Simulation summary

NiMnSnO4 (Imma) was studied in r²SCAN+U, where its calculated density equals 5.80 g cm⁻³ and its formation energy with respect to competing phases equals 117 meV/atom. CoVAsO6 (P42nm) was studied in PBE, where its calculated density equals 5.44 g cm⁻³, its formation energy with respect to competing phases equals 70 meV/atom and its cohesive energy (E_coh) equals 5.06 eV atom⁻¹.